With r²SCAN+rVV10 with HSE06 band edges, we obtain for a N atom occupying an O lattice site (NO) in Ba2OSe (Pmn21, orthorhombic) (defect formation energy minimized over growth conditions) a formation energy with the Fermi level at midgap of 0.91 eV. Calculations on electron transport in calcium aluminum pentahydride (P21/c, monoclinic) with r²SCAN+SOC yield a S at carrier concentration 1e+21 cm⁻³ and T = 900 K of -59 uV/K. With r²SCAN+rVV10, we obtain for Ag8AuTe6 (R-3, rhombohedral) an electric field gradient Vzz at Au of 3.17 ×10²¹ V/m², an electric field gradient asymmetry η at the gold nucleus of 0.00, a magnitude of e²qQ/h at the Au site of 41.9 MHz and a highest Au NQR frequency of 21.0 MHz. With r²SCAN, we obtain for Th2OsInPb (P21/m, monoclinic) an electric field gradient Vzz at Os of -38.5 ×10²¹ V/m², an electric field gradient asymmetry η at the osmium nucleus of 0.65, a magnitude of e²qQ/h at the Os site of 800 MHz and a highest Os NQR frequency of 428 MHz. Calculations on an O-on-F antisite defect (OF) in NaY(PO4)F (C2/m, monoclinic) (defect formation energy minimized over growth conditions) with r²SCAN with HSE06 band edges (remark: further charges may be stable) yield a defect formation energy at the valence band maximum (q = +1) of 0.43 eV, a defect formation energy at the valence band maximum (q = 0) of 1.86 eV and a defect formation energy at the valence band maximum (q = -1) of 4.16 eV. With r²SCAN, we obtain for Pd5AuSn4 (Immm, orthorhombic) an electric field gradient Vzz at Au of -6.24 ×10²¹ V/m², an electric field gradient asymmetry η at the gold nucleus of 0.33, a magnitude of e²qQ/h at the Au site of 82.5 MHz and a highest Au NQR frequency of 42.0 MHz. With r²SCAN+SOC, we obtain for FeZn13 (C2/m) a m_orb(Fe) for M ∥ b of 0.050 Bohr magnetons and a mL(Fe) with the spin axis along [−0.22 0 1] of 0.054 Bohr magnetons. With r²SCAN, we obtain for Au-197 Mossbauer data on PtAu2In4 (P-1, triclinic) a QS(Au) of -2.88 mm/s, an electric field gradient Vzz at Au of -27.1 ×10²¹ V/m² and an electric field gradient asymmetry η at the gold nucleus of 0.05. Calculations on Ir2MoIn (P4/mmm, tetragonal) with r²SCAN yield an electric field gradient Vzz at Ir of 12.5 ×10²¹ V/m², an electric field gradient asymmetry η at the iridium nucleus of 0.00, a magnitude of e²qQ/h at the Ir site of 247 MHz and a highest Ir NQR frequency of 124 MHz. With r²SCAN+rVV10 with HSE06 band edges, we obtain for a Mo vacancy (VMo) in ZnMoTeO6 (P21212, orthorhombic) an unpaired electron number in the q = +2 state of 2, an unpaired electron number in the q = +1 state of 1, an unpaired electron number in the q = 0 state of 0.00, an unpaired electron number in the q = -2 state of 2 and an unpaired electron number in the q = -6 state of 0.00. With HSE06+SOC, we obtain for silver orthovanadate (C2/c, monoclinic) an undoped electrical conductivity over relaxation time at 900 K of 3.4e-05 ×10¹⁸ per Ω m s. Calculations on CaIrGaSn (Cmc21, orthorhombic) with r²SCAN yield a magnitude of e²qQ/h at the Ir site of 168 MHz and a highest Ir NQR frequency of 90.5 MHz.